First-principles data

compound  symmetry  case  method  remark  highest power factor over relaxation time (300 K) [×10¹⁰ W/(m K² s)]  highest power factor over relaxation time (600 K) [×10¹⁰ W/(m K² s)]  highest power factor over relaxation time (900 K) [×10¹⁰ W/(m K² s)]
LiY3Si2O8F2  C2/c, monoclinic  p-type transport  HSE06 with spin–orbit coupling  The holes are so heavy that they may hop rather than move in bands, which the calculation assumes  9.3  11  13